Formula & Functional & Highest zone-centre mode frequency (LO/TO splitting included) [cm-1] & Zone-centre longitudinal optic mode frequency [cm-1] \\
\hline
NaCl-type LiI & r2SCAN+D4 & 281 & 281 \\